Calculations on cubic YAg₄In [F4̄3m, No. 216] with PBEsol yield an atomic volume of 19.4 Å3/atom.

With r2SCAN, we obtain for monoclinic Zr₃HfSi₄ [Pm, No. 6] an atomic volume of 17.5 Å3/atom.

Calculations on In2ZrF6 [C2/m] (+2% uniaxial strain along [100]) with PBEsol yield an atomic volume of 19.3 Å3/atom.

Calculations on rhombohedral Sc₄Au₃Tl [R3̄m, No. 166] (at p = 3 GPa) with vdW-DF3-opt2 yield an atomic volume of 19.4 Å3/atom.

With PBEsol, we obtain for rhombohedral HgZn₄Te₅ [R3m, No. 160] an atomic volume of 29.2 Å3/atom.

Calculations on orthorhombic In₃GaP₃As [Pmm2, No. 25] with r2SCAN yield an atomic volume of 24.9 Å3/atom.

With r2SCAN, we obtain for rhombohedral Cd₃ZnS₂Te₂ [R3m, No. 160] an atomic volume of 28.5 Å3/atom.

With rMS-RPBEl, we obtain for trigonal Ru₃As₂ [P3̄m1, No. 164] an atomic volume of 15.1 Å3/atom.

With MACE-MPA-0 (machine-learned potential), we obtain for trigonal V₂Fe [P3̄m1, No. 164] (at p = 2.5 GPa) an atomic volume of 12.2 Å3/atom.

With SevenNet-0 (machine-learned potential), we obtain for Ba2Rh2Zn [R-3m] (remark: doubtful: it relaxed to a cell whose proportions differ from the given one's by over 8%) an atomic volume of 35.8 Å3/atom.

Calculations on triclinic Li₂CaMgBrCl₅ [P1, No. 1] with PET-MAD-S 1.6+D3(BJ) (machine-learned potential) yield an atomic volume of 21.8 Å3/atom.

Calculations on BaPdAsO6 [P312] with HSE06 yield an atomic volume of 14.2 Å3/atom.

Calculations on rhombohedral Cd₃Hg₂Se₅ [R3m, No. 160] with PBEsol+D3(BJ) yield an atomic volume of 28.3 Å3/atom.

With PBEsol, we obtain for trigonal BaFeRuO₆ [P312, No. 149] (remark: doubtful) an atomic volume of 13.8 Å3/atom.

With PBEsol, we obtain for orthorhombic Al₂AsSb [Pmn2₁, No. 31] (at p = 3 GPa) an atomic volume of 24.8 Å3/atom.

Calculations on tetragonal BeMg₃O₄ [I4̄2m, No. 121] with r2SCAN yield an atomic volume of 10.4 Å3/atom.